{"formula": "zinc-blende SiC", "case": "Br incorporated on the C sublattice (Br_{C}), +3 charge state, 1 × 10²⁰ defects per cm³, excluding phonon scattering by free carriers", "xc": "HSE06 (partly with r2SCAN force constants) + T-matrix and Boltzmann transport", "remark": "the same calculation in r2SCAN missed its lab check on dopants that give free carriers; the defect's scattering is probably a little low; from a small supercell, whose images affect the defect strongly", "mean phonon-defect scattering rate from the force-constant change alone (2 THz) [ns⁻¹]": 0.11, "mean phonon-defect scattering rate from the force-constant change alone (3 THz) [ns⁻¹]": 0.61, "mean phonon-defect scattering rate from the force-constant change alone (4 THz) [ns⁻¹]": 2.4, "mean phonon-defect scattering rate from the force-constant change alone (6 THz) [ns⁻¹]": 30, "mean phonon-defect scattering rate from the force-constant change alone (8 THz) [ns⁻¹]": 170, "mean phonon-defect scattering rate from the force-constant change alone (12 THz) [ns⁻¹]": 94}